Ge in the Σ5 (001) twist grain boundary of BCC Mo, substituting for Mo 0.4 Å from the boundary plane, one solute atom per 0.99 nm² by r2SCAN (remark: this method missed its lab check) -> energy of the segregated solute minus that of the solute on a substitutional site in bulk Mo -0.94 eV